ZnNiMgSc in F$\bar{4}$3m, cubic; DFT (r2SCAN); volume-normalized absorption cross section of a small nanosphere in water (400–700 nm): 23 μm²/μm³; volume-normalized absorption cross section of a small nanosphere in water (700–1350 nm): 6.7 μm²/μm³
V$_3$OF$_7$ in C222$_1$, orthorhombic; r2SCAN+U; minimum vanadium–oxygen bond distance d$_{min}$: 1.78 Å; minimum vanadium–fluorine bond distance d$_{min}$: 1.93 Å